Within DFT (r2SCAN), NaBi2H2I (P-3m1) is found to have an energy of formation of -0.10 eV/atom.
Within DFT (r2SCAN), tetragonal BaRuBH (P4/nmm, No. 129) is found to have an energy of formation of -0.43 eV/atom.
Li5VO2F4 (P-3m1) was studied in hybrid DFT (HSE06), where its energy of formation equals -2.90 eV/atom.
Within DFT (r2SCAN), hexagonal NaSnP (P63mc, No. 186) is found to have an energy of formation of -0.40 eV/atom.
Within r2SCAN+rVV10, tetragonal La2CdSe4 (I-42d, No. 122) is found to have an energy of formation of -1.82 eV/atom.
Within r2SCAN+rVV10, tetragonal sodium tetrafluoroborate (I-4, No. 82) is found to have an energy of formation of -3.16 eV/atom. Measurements on NaBF4 (Cmcm) find a formation enthalpy of -1844.7 kJ/mol (298 K).
Within hybrid DFT (HSE06), tetragonal CdZnGeS4 (I-4, No. 82) is found to have an energy of formation of -0.65 eV/atom.
B1 magnesium sulfide was studied in DFT (r2SCAN), where its energy of formation equals -1.68 eV/atom. Experimentally, it has a formation enthalpy of -351 kJ/mol, or -1.82 eV/atom (rock-salt, 298 K).
Within DFT (r2SCAN), anyuiite (AuPb2) is found to have an energy of formation of -0.08 eV/atom. Measurements on it find a formation enthalpy of -1.5 kcal/mol (298 K).
monoclinic CsSiTe3 (Cc, No. 9) was studied in r2SCAN+rVV10, where its energy of formation equals -0.58 eV/atom.
Within r2SCAN+rVV10, monoclinic Hg3P2Cl2 (C2/m, No. 12) is found to have an energy of formation of -0.37 eV/atom.
Sr2Y5As4 (P-3m1) was studied in DFT (PBEsol), where its energy of formation equals -1.10 eV/atom.
Within DFT (r2SCAN), TiGe2O6 (C2) is found to have an energy of formation of -2.24 eV/atom.
monoclinic LiPb3BiO5 (Cm, No. 8) was studied in hybrid DFT (HSE06), where its energy of formation equals -1.18 eV/atom.
trigonal Nb2NS2 (P-3m1, No. 164) was studied in DFT (LDA), where its energy of formation equals -1.28 eV/atom.
Within r2SCAN+rVV10, orthorhombic silver phosphate (Pmn21, No. 31) is found to have an energy of formation of -1.23 eV/atom. Experiment gives Ag3PO4 (P-43n) a formation enthalpy of -988.31 kJ/mol.